Formula  Symmetry  Functional  Remark  ΔH$_f$ [eV per atom]
AlRu$_2$Nb  Fm$\bar{3}$m, #225  GGA-PBEsol  -  -0.6
Au$_2$AsPO$_8$  C2, #5  GGA-PBE  doubtful  -1.0